Relaxed structures from a DFT study of As on Ga's site near the interface of Al2O3 on cation-terminated In0.5Ga0.5As(001)

They can include metastable forms and reference structures, such as a clean host or a free molecule. Learned potentials proposed many of the starting structures, and made any amorphous part.

A periodic cell (Al58As49Ga27H2In28O98, charge -2), relaxed in r2SCAN:
262
Lattice="11.849 0 0 0 11.7451 0 0.4268 0.5867 31.418" pbc="T T T"
In 6.522 5.644 0.025
In 0.488 0.097 0.101
Ga 9.089 3.121 0.069
O 7.932 10.641 0.116
Ga 2.685 3.322 0.247
In 11.44 6.618 0.273
In 6.158 0.068 0.459
Ga 8.996 9.298 0.849
Ga 2.941 9.165 0.871
As 4.389 4.75 1.51
As 10.272 4.686 1.601
As 7.657 1.824 1.66
As 7.521 7.519 1.699
As 1.689 1.688 1.821
As 1.568 7.469 1.824
As 10.573 10.777 1.907
As 4.448 10.637 2.002
In 0.05 3.224 3.135
In 5.911 3.264 3.095
Ga 8.891 6.081 3.129
Ga 9.034 0.374 3.238
Ga 3.113 6.084 3.206
In 6.02 8.984 3.312
In 0.109 9.105 3.343
Ga 3.016 0.357 3.381
As 1.7 4.633 4.641
As 7.519 4.716 4.599
As 10.323 7.478 4.583
As 7.666 10.549 4.641
As 4.454 1.779 4.718
As 10.309 1.864 4.723
As 4.346 7.603 4.737
As 1.711 10.564 4.789
Ga 9.005 8.971 6.037
Ga 8.923 3.373 6.106
In 0.122 6.134 6.137
In 6.099 0.288 6.174
In 11.906 0.327 6.18
Ga 3.044 3.203 6.172
In 5.989 6.139 6.185
Ga 3.057 9.11 6.252
As 7.585 1.938 7.502
As 10.409 10.343 7.463
As 4.386 4.674 7.644
As 10.364 4.695 7.629
As 7.607 7.632 7.609
As 1.658 1.774 7.67
As 1.676 7.61 7.653
As 4.47 10.573 7.655
As 8.595 11.545 8.649
Ga 3.054 0.28 9.088
In 6.037 3.26 9.113
Ga 3.011 6.109 9.094
Ga 8.983 6.164 9.072
In 11.798 3.111 9.211
In 6.021 9.065 9.152
In 11.933 9.06 9.153
As 10.11 1.581 10.503
As 1.638 4.65 10.548
As 4.454 1.733 10.558
As 7.65 4.726 10.589
As 4.375 7.553 10.565
As 10.345 7.568 10.617
As 1.649 10.6 10.575
As 7.611 10.349 10.745
In 6.112 0.304 12.038
In 11.849 0.349 12.012
Ga 3.044 3.213 11.983
Ga 9.117 3.247 11.995
Ga 3.002 9.058 11.964
In 11.959 6.112 12.102
In 6.048 6.169 12.073
Ga 8.98 8.951 12.169
As 4.407 10.52 13.35
As 1.652 1.807 13.468
As 7.672 1.852 13.49
As 4.427 4.65 13.481
As 10.351 10.488 13.527
As 10.364 4.669 13.612
As 1.673 7.653 13.558
As 7.649 7.523 13.68
Ga 3.07 12.016 14.726
Ga 9.001 0.301 14.88
Ga 3.071 6.124 14.92
In 5.994 9.158 14.892
In 5.983 3.183 14.997
In 11.958 3.217 15.093
Ga 9.029 6.044 15.144
In 11.817 8.991 15.089
As 1.625 10.706 16.217
As 4.491 1.471 16.326
As 7.473 10.78 16.313
As 4.508 7.577 16.382
As 10.382 1.593 16.5
As 1.79 4.715 16.486
As 7.634 4.514 16.573
As 10.38 7.453 16.732
Ga 2.912 9.064 17.413
Ga 8.775 9.147 17.511
Ga 3.085 2.923 17.615
In 6.435 6.463 17.782
In 0.437 0.498 18.006
Ga 8.897 2.836 18.006
O 1.551 8.001 18.17
In 6.096 0.426 18.257
In 0.485 6.195 18.273
O 7.392 8.182 18.401
O 1.64 2.136 18.589
O 7.879 1.508 18.937
O 4.353 3.342 18.947
H 9.684 3.702 19.032
O 2.817 10.039 19.103
O 8.752 10.191 19.151
O 3.4 6.035 19.516
O 4.349 0.714 19.613
Al 1.369 8.991 19.592
O 5.725 10.244 19.697
O 0.753 4.648 19.768
Al 4.612 4.854 19.776
O 6.099 5.849 19.795
Al 7.225 9.317 19.76
O 11.518 9.352 19.844
O 11.687 11.776 19.957
Al 1.179 2.979 20.062
Al 10.215 10.661 20.125
Al 4.056 10.799 20.142
O 11.828 6.991 20.502
Al 4.399 2.264 20.564
Al 8.048 1.491 20.742
O 11.503 2.519 20.828
O 6.304 2.218 20.902
Al 3.131 6.832 20.993
O 2.298 8.338 20.959
O 9.614 0.517 21.121
O 2.626 2.949 21.088
Al 0.496 5.536 21.249
O 7.231 8.23 21.203
Al 11.039 8.365 21.348
O 4.787 4.045 21.372
Al 6.231 6.733 21.355
O 9.631 9.581 21.439
O 8.598 3.116 21.506
Al 11.464 0.854 21.616
O 3.224 10.639 21.813
Al 10.329 3.3 21.94
Al 6.739 3.709 21.903
O 7.38 11.939 21.915
O 2.163 5.68 22
O 4.584 6.949 21.989
O 4.334 1.232 22.177
O 10.992 4.926 22.231
O 1.281 0.94 22.387
Al 3.106 4.094 22.427
O 6.96 5.459 22.361
O 9.922 7.413 22.476
Al 8.524 8.576 22.498
O 0.372 9.072 22.533
Al 2.19 9.268 22.474
Al 6.019 1.11 22.59
Al 9.02 11.498 22.794
Al 2.909 12.133 22.813
O 10.903 11.466 23.037
O 11.042 2.352 23.263
O 6.551 2.716 23.354
Al 10.306 6.042 23.483
O 1.639 3.759 23.604
O 2.913 8.115 23.638
O 4.19 4.76 23.697
O 8.576 9.983 23.678
Al 1.065 2.076 23.786
Al 3.835 6.57 23.794
O 7.635 7.703 23.836
Al 11.839 10.243 23.824
O 8.872 1.174 23.938
Al 7.295 6.005 24.047
O 1.819 10.344 24.086
O 8.978 5.192 24.244
O 6.2 0.471 24.364
O 2.827 1.298 24.359
O 11.778 6.371 24.439
Al 7.366 1.783 24.582
Al 1.208 5.116 24.721
O 5.311 6.826 24.723
Al 10.34 1.685 24.896
Al 2.425 8.987 25.102
Al 8.199 8.951 25.097
O 12.121 1.454 25.23
Al 5.067 4.647 25.237
O 6.823 4.798 25.249
O 2.651 5.953 25.244
O 11.045 9.563 25.236
O 6.376 9.555 25.384
O 9.498 7.578 25.562
Al 8.559 4.15 25.713
Al 11.423 7.775 25.708
O 10.261 3.364 25.793
Al 6.111 11.238 25.843
Al 3.726 1.463 25.879
Al 5.42 8.17 25.886
O 7.857 2.526 26.043
O 4.657 3.026 25.96
O 1.266 8.317 26.218
O 3.751 8.757 26.22
O 9.774 0.505 26.267
O 1.06 4.302 26.301
O 4.603 11.803 26.53
O 8.609 9.713 26.691
Al 10.304 10.514 26.693
Al 0.776 1.042 26.831
O 4.547 5.363 26.889
Al 2.642 5.105 27.011
O 2.427 1.485 27.118
Al 11.449 3.657 27.093
O 11.16 6.56 27.051
Al 9.396 6.657 27.06
O 6.589 7.478 27.072
O 12.128 11.171 27.058
O 6.979 12.055 27.198
O 8.726 5.058 27.254
Al 8.483 1.3 27.368
Al 2.624 8.089 27.598
Al 4.874 3.663 27.733
O 11.576 2.053 27.861
O 1.937 6.447 27.977
Al 7.642 8.85 28.031
Al 5.611 6.34 28.121
O 3.124 3.807 28.197
O 10.84 9.448 28.194
O 4.182 7.554 28.409
O 6.058 9.713 28.419
Al 5.446 12.097 28.353
O 4.937 2.087 28.457
O 8.72 2.68 28.521
O 6.26 4.63 28.475
Al 12.127 6.198 28.453
O 8.876 7.478 28.465
Al 0.398 10.387 28.604
Al 7.998 4.238 28.721
O 11.769 4.485 28.685
O 1.991 9.513 28.687
Al 3.106 1.947 28.759
O 9.287 12.071 28.813
O 3.738 11.894 29.138
Al 10.663 1.343 29.245
Al 5.211 8.567 29.425
Al 10.005 8.485 29.458
O 8.454 9.528 29.502
O 6.212 7.125 29.729
O 11.452 7.194 29.669
O 11.81 11.726 29.724
Al 3.047 10.472 29.771
Al 8.118 11.189 29.786
O 6.547 12.024 29.823
O 1.729 2.113 29.896
Al 0.657 3.523 30.024
O 8.323 4.764 30.424
O 10.911 2.645 30.543
O 4.201 9.377 30.581
H 4.127 3.237 30.679
O 1.518 4.652 31.04
O 10.476 8.831 31.167
O 2.165 10.772 31.254

A periodic cell (Al58As49Ga27H2In28O98), relaxed in r2SCAN:
262
Lattice="11.849 0 0 0 11.7451 0 0.4268 0.5867 31.418" pbc="T T T"
In 6.534 5.62 0.014
In 0.464 0.109 0.051
Ga 9.104 3.121 0.093
O 7.876 10.585 0.133
Ga 2.671 3.307 0.239
In 11.439 6.602 0.273
In 6.134 0.057 0.455
Ga 2.917 9.166 0.855
Ga 8.978 9.268 0.85
As 4.392 4.743 1.515
As 10.27 4.695 1.645
As 7.654 1.806 1.657
As 7.536 7.458 1.743
As 1.678 1.663 1.815
As 1.56 7.464 1.83
As 10.556 10.772 1.882
As 4.425 10.627 2.01
In 0.071 3.227 3.12
In 5.929 3.267 3.075
Ga 9.021 0.352 3.217
Ga 8.885 6.037 3.216
Ga 3.119 6.083 3.196
In 6.004 8.957 3.282
In 0.093 9.111 3.314
Ga 2.984 0.336 3.385
As 1.706 4.64 4.646
As 10.326 7.505 4.622
As 7.645 10.532 4.62
As 4.421 1.814 4.688
As 10.32 1.842 4.695
As 7.527 4.621 4.701
As 4.343 7.595 4.742
As 1.677 10.546 4.813
In 5.99 0.26 6.077
In 0.116 6.121 6.139
Ga 8.991 8.986 6.051
In 11.922 0.381 6.172
Ga 3.039 3.22 6.183
Ga 8.999 3.267 6.177
In 5.99 6.14 6.18
Ga 3.038 9.088 6.246
As 10.38 10.443 7.524
As 7.571 1.774 7.588
As 7.596 7.633 7.623
As 4.435 10.558 7.65
As 1.667 1.797 7.685
As 4.416 4.664 7.657
As 10.374 4.681 7.656
As 1.663 7.609 7.662
As 8.173 11.2 8.298
Ga 3.038 0.275 9.081
Ga 3.028 6.117 9.105
Ga 8.973 6.155 9.062
In 6.024 3.239 9.18
In 11.847 3.151 9.246
In 5.953 9.028 9.165
In 11.943 9.078 9.18
As 10.168 1.628 10.498
As 4.394 1.754 10.571
As 1.658 4.699 10.574
As 7.664 4.717 10.591
As 4.373 7.544 10.609
As 10.347 7.569 10.588
As 7.61 10.51 10.623
As 1.652 10.619 10.591
In 6.075 0.397 12.047
In 11.873 0.405 12.029
Ga 9.117 3.229 11.996
Ga 3.036 3.258 12.017
Ga 3 9.079 11.983
In 6.065 6.158 12.094
In 11.968 6.154 12.116
Ga 9.043 9.038 12.073
As 4.437 10.532 13.339
As 1.672 1.84 13.495
As 7.678 1.874 13.498
As 4.433 4.671 13.504
As 10.363 10.532 13.502
As 10.38 4.678 13.584
As 7.669 7.616 13.589
As 1.682 7.68 13.57
Ga 3.101 0.295 14.735
Ga 9.001 0.312 14.885
Ga 3.073 6.147 14.94
In 6.004 9.169 14.905
In 5.993 3.212 15.025
In 11.957 3.241 15.121
Ga 9.041 6.098 15.087
In 11.822 9.028 15.083
As 1.641 10.73 16.207
As 4.515 1.488 16.335
As 7.479 10.793 16.312
As 4.517 7.589 16.385
As 10.386 1.598 16.497
As 7.665 4.567 16.54
As 1.793 4.738 16.497
As 10.398 7.472 16.698
Ga 2.92 9.081 17.412
Ga 8.775 9.143 17.503
Ga 3.09 2.932 17.624
In 6.436 6.47 17.797
In 0.446 0.505 18.017
Ga 8.902 2.839 18.006
O 1.545 8.03 18.154
In 6.102 0.419 18.282
In 0.516 6.213 18.311
O 7.396 8.191 18.394
O 1.641 2.146 18.58
O 7.875 1.516 18.927
O 4.361 3.352 18.94
H 9.671 3.724 19.022
O 2.835 10.049 19.093
O 8.769 10.194 19.128
O 3.393 6.043 19.51
O 4.355 0.724 19.599
Al 1.38 9.013 19.59
O 5.75 10.273 19.677
O 0.758 4.645 19.766
Al 4.606 4.86 19.782
O 6.095 5.855 19.791
Al 7.244 9.324 19.763
O 11.526 9.356 19.837
O 11.692 11.783 19.952
Al 1.182 2.976 20.066
Al 10.222 10.664 20.126
Al 4.068 10.81 20.146
O 11.823 6.979 20.474
Al 4.407 2.268 20.57
Al 8.05 1.493 20.745
O 11.5 2.521 20.817
O 6.309 2.22 20.897
O 2.298 8.341 20.949
Al 3.132 6.834 20.996
O 9.614 0.512 21.116
O 2.633 2.947 21.084
O 7.23 8.232 21.197
Al 0.497 5.532 21.251
Al 11.04 8.361 21.337
O 4.789 4.044 21.37
Al 6.234 6.734 21.36
O 9.626 9.567 21.419
O 8.602 3.115 21.499
Al 11.461 0.864 21.63
O 3.23 10.635 21.804
Al 10.332 3.301 21.939
Al 6.745 3.706 21.906
O 7.382 11.938 21.913
O 2.162 5.679 21.995
O 4.586 6.947 21.986
O 4.34 1.221 22.169
O 10.996 4.924 22.232
O 1.286 0.937 22.383
Al 3.106 4.093 22.431
O 6.964 5.456 22.356
O 9.929 7.408 22.469
Al 8.529 8.571 22.495
O 0.373 9.066 22.523
Al 2.192 9.265 22.472
Al 6.022 1.104 22.6
Al 9.016 11.501 22.802
Al 2.912 12.126 22.812
O 10.899 11.457 23.034
O 11.046 2.329 23.246
O 6.556 2.711 23.356
Al 10.312 6.042 23.486
O 1.64 3.757 23.603
O 2.915 8.11 23.635
O 4.194 4.758 23.695
O 8.58 9.977 23.673
Al 1.076 2.069 23.789
Al 3.84 6.568 23.799
O 7.637 7.698 23.83
Al 11.839 10.235 23.82
O 8.866 1.177 23.947
Al 7.306 5.998 24.044
O 1.822 10.34 24.075
O 8.984 5.184 24.237
O 6.198 0.469 24.369
O 2.831 1.297 24.355
O 11.787 6.369 24.437
Al 7.36 1.785 24.6
Al 1.216 5.114 24.725
O 5.314 6.814 24.732
Al 10.346 1.677 24.891
Al 8.202 8.945 25.095
Al 2.431 8.987 25.099
O 12.124 1.451 25.23
Al 5.072 4.653 25.239
O 6.833 4.79 25.248
O 11.048 9.556 25.235
O 2.663 5.945 25.252
O 6.379 9.547 25.39
O 9.5 7.566 25.555
Al 8.567 4.142 25.705
Al 11.432 7.771 25.704
O 10.265 3.355 25.777
Al 6.102 11.229 25.843
Al 3.723 1.464 25.879
Al 5.423 8.161 25.893
O 4.66 3.025 25.962
O 7.855 2.522 26.071
O 1.273 8.314 26.215
O 3.756 8.758 26.22
O 9.776 0.495 26.268
O 1.064 4.304 26.306
O 4.597 11.801 26.535
O 8.615 9.699 26.696
Al 10.309 10.503 26.696
Al 0.768 1.045 26.838
O 4.563 5.357 26.904
Al 2.649 5.105 27.017
O 11.167 6.563 27.05
O 2.422 1.489 27.119
Al 11.446 3.663 27.084
Al 9.403 6.646 27.054
O 6.596 7.471 27.082
O 12.122 11.171 27.06
O 6.969 12.047 27.2
O 8.755 5.034 27.254
Al 8.483 1.267 27.36
Al 2.624 8.092 27.597
Al 4.887 3.658 27.733
O 11.576 2.066 27.865
O 1.945 6.448 27.983
Al 7.65 8.832 28.032
Al 5.625 6.327 28.125
O 3.133 3.807 28.207
O 10.841 9.446 28.209
Al 5.436 12.097 28.349
Al 12.134 6.201 28.448
O 4.188 7.555 28.409
O 6.076 9.707 28.444
O 4.94 2.086 28.466
O 8.842 2.653 28.537
O 6.299 4.606 28.472
O 8.884 7.456 28.466
Al 12.229 10.411 28.617
Al 8.043 4.207 28.716
O 11.769 4.49 28.684
O 1.977 9.52 28.688
Al 3.106 1.951 28.754
O 9.248 12.036 28.814
O 3.731 11.896 29.142
Al 10.562 1.415 29.214
Al 5.211 8.56 29.432
Al 10.009 8.468 29.459
O 8.453 9.493 29.521
O 6.204 7.107 29.745
O 11.456 7.181 29.678
O 11.757 11.769 29.713
Al 3.04 10.47 29.761
Al 8.086 11.15 29.788
O 6.533 12.023 29.829
O 1.741 2.127 29.912
Al 0.653 3.529 30.015
O 8.341 4.736 30.433
O 10.906 2.668 30.565
O 4.193 9.376 30.586
H 4.144 3.251 30.691
O 1.5 4.646 31.065
O 10.463 8.8 31.184
O 2.144 10.774 31.243

A periodic cell (Al58As49Ga27H2In28O98), relaxed in r2SCAN:
262
Lattice="11.849 0 0 0 11.7451 0 0.4268 0.5867 31.418" pbc="T T T"
In 6.535 5.643 0.019
In 0.472 0.122 0.06
Ga 9.098 3.143 0.101
O 7.889 10.614 0.128
Ga 2.668 3.324 0.242
In 11.436 6.621 0.272
In 6.142 0.08 0.454
Ga 8.986 9.294 0.846
Ga 2.919 9.185 0.86
As 4.384 4.764 1.505
As 7.657 1.824 1.665
As 10.261 4.729 1.656
As 7.538 7.498 1.735
As 1.685 1.681 1.827
As 1.554 7.486 1.832
As 10.56 10.795 1.883
As 4.424 10.655 2.006
In 0.048 3.229 3.118
In 5.922 3.292 3.068
Ga 9.04 0.375 3.233
Ga 3.111 6.101 3.187
Ga 8.887 6.102 3.227
In 6.012 8.997 3.279
In 0.093 9.136 3.319
Ga 3.01 0.368 3.405
As 1.692 4.651 4.624
As 7.62 10.585 4.633
As 4.473 1.817 4.713
As 10.285 1.89 4.717
As 7.518 4.671 4.661
As 4.343 7.626 4.717
As 10.306 7.595 4.674
As 1.675 10.573 4.816
Ga 3.056 3.242 6.14
In 0.1 6.133 6.113
In 5.97 6.151 6.149
Ga 8.91 9.072 6.1
In 6.133 0.4 6.187
In 11.885 0.391 6.158
Ga 8.81 3.219 6.195
Ga 3.06 9.117 6.226
As 1.717 1.757 7.63
As 4.413 4.668 7.635
As 10.312 4.684 7.582
As 1.727 7.562 7.616
As 7.61 7.602 7.613
As 10.36 10.491 7.582
As 4.471 10.612 7.6
As 7.798 1.649 7.739
In 6.093 3.153 8.96
In 11.925 3.223 9.035
In 6 9.073 9.041
Ga 3.08 0.267 9.099
Ga 3.071 6.113 9.096
Ga 9.01 6.147 9.088
In 0.133 9.011 9.072
As 9.805 11.19 9.915
As 4.445 1.786 10.516
As 7.594 4.697 10.519
As 1.677 10.556 10.544
As 10.371 1.767 10.629
As 1.66 4.687 10.562
As 4.439 7.586 10.566
As 10.355 7.586 10.588
As 7.581 10.453 10.668
In 6.044 0.382 12.029
Ga 3.06 3.23 11.975
Ga 8.932 3.278 12.023
Ga 3.024 9.053 11.959
In 11.999 0.274 12.129
In 6.052 6.138 12.061
In 11.954 6.141 12.092
Ga 8.952 8.955 12.121
As 4.437 10.507 13.34
As 1.724 1.837 13.513
As 7.65 1.819 13.516
As 4.422 4.659 13.483
As 1.687 7.654 13.548
As 10.334 10.476 13.509
As 10.374 4.63 13.552
As 7.645 7.522 13.64
Ga 3.123 12.011 14.755
Ga 9.02 0.28 14.9
Ga 3.066 6.127 14.93
In 6.003 9.139 14.907
In 5.975 3.205 15.016
In 11.954 3.212 15.114
Ga 9.038 6.034 15.102
In 11.829 8.99 15.081
As 1.635 10.709 16.204
As 4.521 1.475 16.346
As 7.475 10.771 16.309
As 4.509 7.566 16.385
As 10.388 1.579 16.502
As 1.783 4.722 16.489
As 7.653 4.53 16.551
As 10.398 7.434 16.695
Ga 2.917 9.063 17.413
Ga 8.775 9.119 17.498
Ga 3.084 2.919 17.627
In 6.432 6.452 17.797
In 0.451 0.486 18.023
Ga 8.897 2.82 18.011
O 1.539 8.018 18.151
In 6.103 0.404 18.29
In 0.514 6.2 18.312
O 7.394 8.174 18.389
O 1.636 2.134 18.581
O 7.873 1.498 18.929
O 4.354 3.345 18.938
H 9.676 3.706 19.019
O 2.832 10.037 19.088
O 8.769 10.178 19.118
O 3.386 6.034 19.506
O 4.35 0.714 19.598
Al 1.374 9.001 19.588
O 5.749 10.265 19.669
O 0.752 4.635 19.765
Al 4.598 4.851 19.783
O 6.088 5.845 19.79
Al 7.244 9.311 19.757
O 11.522 9.348 19.83
O 11.688 11.775 19.954
Al 1.177 2.966 20.069
Al 10.216 10.656 20.125
Al 4.063 10.801 20.145
O 11.819 6.971 20.47
Al 4.402 2.259 20.574
Al 8.044 1.485 20.749
O 11.493 2.513 20.816
O 6.303 2.215 20.893
O 2.292 8.332 20.945
Al 3.126 6.826 20.994
O 9.607 0.502 21.113
O 2.628 2.941 21.084
O 7.225 8.224 21.192
Al 0.49 5.524 21.25
Al 11.035 8.352 21.334
O 4.782 4.036 21.37
Al 6.228 6.727 21.358
O 9.62 9.555 21.409
O 8.597 3.109 21.497
Al 11.456 0.858 21.633
O 3.224 10.628 21.798
Al 10.326 3.296 21.941
Al 6.739 3.701 21.906
O 7.374 11.934 21.915
O 2.156 5.672 21.991
O 4.58 6.941 21.982
O 4.335 1.21 22.169
O 10.989 4.919 22.231
O 1.281 0.933 22.384
Al 3.1 4.087 22.434
O 6.958 5.45 22.355
O 9.925 7.401 22.465
Al 8.525 8.565 22.493
O 0.367 9.062 22.519
Al 2.186 9.258 22.468
Al 6.015 1.097 22.607
Al 9.01 11.501 22.805
Al 2.905 12.115 22.818
O 10.893 11.45 23.028
O 11.041 2.324 23.245
O 6.55 2.706 23.355
Al 10.307 6.039 23.488
O 1.634 3.754 23.603
O 2.91 8.107 23.631
O 4.19 4.757 23.694
O 8.578 9.973 23.667
Al 1.073 2.066 23.791
Al 3.834 6.566 23.801
O 7.632 7.696 23.826
Al 11.835 10.232 23.816
O 8.863 1.177 23.945
Al 7.297 5.998 24.044
O 1.82 10.34 24.066
O 8.976 5.184 24.236
O 6.197 0.467 24.372
O 2.827 1.295 24.356
O 11.782 6.367 24.436
Al 7.356 1.785 24.601
Al 1.211 5.113 24.727
O 5.311 6.816 24.728
Al 10.34 1.682 24.896
Al 8.198 8.946 25.094
Al 2.428 8.987 25.096
O 12.119 1.453 25.231
Al 5.065 4.652 25.241
O 6.825 4.79 25.247
O 2.658 5.946 25.248
O 11.045 9.559 25.234
O 6.376 9.549 25.386
O 9.496 7.568 25.552
Al 8.562 4.146 25.708
Al 11.427 7.774 25.704
O 10.262 3.362 25.777
Al 6.099 11.229 25.849
Al 3.718 1.465 25.883
Al 5.42 8.163 25.89
O 4.654 3.028 25.963
O 7.853 2.525 26.068
O 1.269 8.318 26.211
O 3.752 8.759 26.216
O 9.771 0.501 26.268
O 1.06 4.306 26.307
O 4.593 11.803 26.536
O 8.61 9.704 26.692
Al 10.306 10.509 26.696
Al 0.762 1.051 26.842
O 4.557 5.362 26.902
Al 2.644 5.109 27.02
O 2.417 1.494 27.122
Al 11.441 3.669 27.088
O 11.162 6.569 27.05
Al 9.397 6.654 27.055
O 6.591 7.475 27.079
O 12.118 11.176 27.061
O 6.967 12.053 27.201
O 8.747 5.043 27.254
Al 8.48 1.277 27.364
Al 2.62 8.098 27.598
Al 4.882 3.664 27.736
O 11.568 2.071 27.867
O 1.938 6.455 27.982
Al 7.644 8.841 28.032
Al 5.619 6.335 28.127
O 3.128 3.813 28.208
O 10.835 9.455 28.209
O 4.183 7.561 28.41
O 6.065 9.715 28.435
Al 5.433 12.101 28.353
O 4.935 2.091 28.466
O 8.824 2.665 28.538
O 6.29 4.615 28.474
Al 12.128 6.209 28.45
O 8.878 7.467 28.464
Al 12.225 10.418 28.621
Al 8.034 4.22 28.721
O 11.765 4.498 28.685
O 1.973 9.525 28.688
Al 3.101 1.957 28.758
O 9.251 12.048 28.814
O 3.727 11.903 29.143
Al 10.569 1.417 29.226
Al 5.206 8.57 29.431
Al 10.002 8.48 29.459
O 8.445 9.505 29.519
O 6.204 7.121 29.741
O 11.446 7.189 29.678
O 11.76 11.777 29.718
Al 3.035 10.476 29.762
Al 8.087 11.164 29.788
O 6.53 12.029 29.83
O 1.734 2.137 29.914
Al 0.648 3.54 30.021
O 8.336 4.755 30.434
O 10.901 2.682 30.569
O 4.19 9.384 30.587
H 4.134 3.257 30.693
O 1.496 4.66 31.064
O 10.469 8.825 31.177
O 2.142 10.784 31.244
